First-principles data

DFT (PBEsol) predicts that the (100) Pd₄Sr₂P₃ surface [I4̄m2] (t_film = 6.3 Å) has a density of states within about 0.2 eV of the Fermi level of 0.475 states/eV per atom. r2SCAN meta-GGA predicts that the (10-10) surface of BaIrRh2In4 [R-3m] (6.5 Å film) has a density of states within about 0.2 eV of the Fermi level of 0.646 states/eV per atom. r2SCAN meta-GGA gives the (100) Pd₇Nb surface [I4/mmm] (t_film = 7.8 Å) a density of states within about 0.2 eV of the Fermi level of 0.587 states/eV per atom. HSEsol predicts that the (100) GaAuNi₂ surface [Pmma] (t_film = 8.9 Å) has a density of states within about 0.2 eV of the Fermi level of 0.387 states/eV per atom. r2SCAN+SOC gives the (112̄0) AgPtRu₂ surface [R3m] (t_film = 6.8 Å) a density of states within about 0.2 eV of the Fermi level of 1.081 states/eV per atom. HSE06 hybrid DFT gives InPt₂Ca₂ [C2/c] a density of states within about 0.2 eV of the Fermi level of 0.298 states/eV per atom. r2SCAN meta-GGA predicts that a (101̄1)-oriented slab of Ga₈Pd₆Mg (with a thickness of about 12 Å, orientation given in the ordered crystal's own axes) has a density of states within about 0.2 eV of the Fermi level of 0.284 states/eV per atom. HSE06 hybrid DFT predicts that the (110) InCuAgY surface [F4̄3m] (t_film = 4.8 Å) has a density of states within about 0.2 eV of the Fermi level of 0.391 states/eV per atom.